DFT results

r2SCAN+rVV10 run on atomic N adsorbed on α-quartz SiO2(0001) with 9.7 geminal silanols per nm², at an adsorbate coverage of 0.70 per square nanometre (remark: at best metastable, as a reacted form is lower in r2SCAN+rVV10) finished: deformation energy of the surface = 0.00 eV, interaction energy of the deformed adsorbate and surface = -0.12 eV, nonlocal dispersion term of the adsorption energy = -0.07 eV, zero-point energy change on adsorption = 0.01 eV
r2SCAN+rVV10 run on EtOH adsorbed on Si(111), with one Cl on each top Si atom, molecularly adsorbed at 0.87 per nm² finished: deformation energy of the surface = 0.00 eV, deformation energy of the adsorbate = 0.00 eV, interaction energy of the deformed adsorbate and surface = -0.24 eV, nonlocal dispersion term of the adsorption energy = -0.15 eV